First-principles data

bare (10-10) β-Si3N4, N atom (bonded to 2 C and Hf; one of 2 alike) of intact adsorbed Hf(NMe2)4, at a coverage of 0.76/nm² by HSE06 ΔSCF on r²SCAN+rVV10 geometries (remark: its lab check passed, but had no case like this; at best metastable, as a reacted form is lower; a bond of the surface opens) => E_B(N 1s) (adsorbate-free surface E_vac = 0, calibrated to one experimental line) 404.57 eV, N 1s core-level shift with respect to the substrate line 0.98 eV